| Crystal | Space group | System | Functional | Remark | Reciprocal of the direction-averaged inverse hole effective mass [m_0] |
|---|---|---|---|---|---|
| CdTiCl6 | C2 | - | LAK | doubtful | 1.898 |
| MnSnCl6 (manganese tin chloride) | R3 | - | rev-vdW-DF2 | doubtful | 6.589 |
| Mo2SSe3 | P21/m | sheet, 2 layers | vdW-DF | - | 1.322 |
| Ta6NbSbN8O8 | P1 | - | r2SCAN meta-GGA | doubtful | 2.193 |
| orthorhombic GeS | Pnma | sheet, 4 layers | GLLB-SC | doubtful | 2.562 |
| GeLi2O6W | R-3 | - | DFT-LDA | - | 2.169 |
| Bi2GeS2Te2 | R3m | - | r2SCAN+rVV10 | doubtful | 0.706 |
| Ba2HfO9SrTi2 | Cmmm | - | PBE+U | doubtful | 1.256 |
| AlAs2In2P | Imm2 | - | BLYP | - | 0.104 |
| Be2MgNP | C2/m | - | DFT (PBEsol) | doubtful: the gap is so narrow that the bands may be inverted | 0.448 |
| arsenic(III) selenide (As2Se3) | C2/m | freestanding sheet, 2 layers | DFT-LDA | - | 0.255 |
| GeO4Sn3 | I4mm | - | rev-vdW-DF2 | doubtful | 1.618 |
| M-yttrium niobate | - | - | r2SCAN+D3(BJ)-ATM | - | 1.828 |
| Sn3S4Se2 | C2/m | - | vdW-DF-C09 | - | 0.569 |
| Mg3PbO4 (magnesium lead oxide) | I4mm | - | PBE+D3(BJ) | doubtful | 0.925 |
| Hf2S3Se | Cm | - | r2SCAN+D3(BJ) | doubtful | 0.346 |